compound & system & functional & remark & result \\
\hline
AlH$_{3}$ adsorbed on RuAl(110) exposing both Al and Ru atoms & - & RPBE//rev-vdW-DF2 & the same calculation in rev-vdW-DF2 missed its lab check on binding energies & ΔG of adsorption at 200 °C and a pressure of 10 Pa, harmonic adsorbate model -2.22 eV; ΔG of adsorption at 300 °C and a pressure of 10 Pa, harmonic adsorbate model -1.99 eV; ΔG of adsorption at 400 °C and a pressure of 10 Pa, harmonic adsorbate model -1.76 eV \\
hexagonal GeO$_{2}$ & interstitial Ti (Ti$_{i}$) & HSE06 & a lower state may be missing; less sure for a partly filled d or f shell; the host's gap may be too narrow; this method missed its lab check & E$_{CBM}$ - E(+/0) 1.08 eV \\
amorphous In-Ga-Zn oxide (In:Ga:Zn = 3:2:1) & Zn atom (bonded to 4 O at 1.94 to 2.04 Å), defect-free, quenched sample 6 & r2SCAN with semicore states & such values missed their lab check; a learned potential made the glass & ⁶⁷Zn C_Q -10.0 MHz \\
interstitial O near the interface of amorphous HfO2 on amorphous SiO2 & 2.1 Å into the amorphous HfO2 from interface 2, bonded to 1 Hf + 1 Si at charge 0, bonded to 2 Hf + 1 Si at charge -2 & HSE06 & one site in one model; the defect moves or rebonds away from this site; its depth differs with its charge; this method missed its lab check; includes rebonding & mass-weighted distortion ΔQ (0/-2) 21.4 amu^½ Å \\